DFT results

compound & case & method & remark & result \\
\hline
gas-phase reaction SbH2Br → SbH + HBr & - & ωB97M-V//PBE0-D3(BJ) & not checked against measurements; spin-contaminated; the products need a change of spin & enthalpy of activation at 298 K (one step) 205.1 kJ/mol; ΔG‡ (298 K, 1 bar), one step 202 kJ/mol; ΔG‡ (500 K, 1 bar), one step 200 kJ/mol; ΔG‡ (700 K, 1 bar), one step 198 kJ/mol \\
gas-phase reaction B(nBu)Cl2 → BHCl2 + C4H8 & C4H8: 1-butene & ωB97M(2)//PBE0-D3(BJ) & the same calculation in ωB97M-V missed its lab check & enthalpy of activation at 298 K (one step) 156.8 kJ/mol \\
the gas-phase reaction GeH3Br → GeH2 + HBr & - & PBE0-D3(BJ)//ωB97M-V & not checked against measurements; the saddle lies below the separated products & enthalpy of activation at 298 K (one step) 201.6 kJ/mol \\
gas-phase reaction Al(C2H5)2(acac) → AlH(C2H5)(acac) + C2H4 & acac: acetylacetonate & CCSD(T)//PBE0-D3(BJ) & the same calculation in ωB97M-V missed its lab check on main-group barriers & activation enthalpy at 298 K (one step) 227.8 kJ/mol \\
gas-phase reaction Si(CH3)3(OCH3) + SiH3OH → Si(CH3)3(OSiH3) + CH3OH & second reactant: a molecular model of a lone silanol, in its smallest model; surface modeled: silica & PW6B95-D3(BJ)//ωB97X-D3(BJ) & not checked against measurements & activation enthalpy ΔH‡ at 298 K for the singlet pathway from isolated reactants 100.0 kJ/mol \\
gas-phase proton-transfer reaction In(CH₃)₃ + CH₃OH → In(CH₃O)(CH₃)₂ + CH₄ & - & PBE0-D3(BJ)//ωB97X-D3(BJ) & the same calculation in ωB97M-V missed its lab check on activation energies & activation enthalpy ΔH‡ at 298 K for the singlet pathway from isolated reactants 25.4 kJ/mol \\
gas-phase proton-transfer reaction Ga(C₂H₅)₃ + HCl → Ga(C₂H₅)₂Cl + C₂H₆ & - & PW6B95-D3(BJ)//ωB97X-D3(BJ) & the same calculation in ωB97M-V missed its lab check on activation energies & activation enthalpy ΔH‡ at 298 K for the singlet pathway from isolated reactants 6.4 kJ/mol \\
gas-phase reaction Hf(vinyl)(NMe2)3 → HfH(NMe2)3 + C2H2 & - & ωB97M(2)//PBE0-D3(BJ) & not checked against measurements & enthalpy of activation at 298 K (one step) 193.4 kJ/mol \\